With r²SCAN, we obtain for GeSbTe3 (R3m) a plasma energy (a) of 4.0 eV and a plasma energy (c) of 2.5 eV.